Simulation summary

Q: What does r2SCAN+rVV10 give for the (100) monoclinic V₃Co₇ surface (space group C2/m) (thickness t = 18.6 Å) (remark: doubtful: the cells may be in different spin or electronic states, so their differences needn't come from the stated change)?
A: The electronic DOS in a window of about ±0.2 eV centered on the Fermi energy is 0.900 states/eV per atom.

Task: estimate the PET-OMat-S (machine-learned potential) result for trigonal HfTiN (space group P3m1).
Answer: volume 14.1 Å³/atom

Q: What does vdW-DF give for the (110) tetragonal CrMnAl₂ surface (space group P4mm) (thickness t = 10.2 Å)?
A: The electronic DOS in a window of about ±0.2 eV centered on the Fermi energy is 0.675 states/eV per atom.

Task: estimate the PBEsol result for a neutral Rb interstitial in RbHg2InTe4 (space group I222) (32-atom cell, from the pure elements) (remark: doubtful).
Answer: formation enthalpy -1.03 eV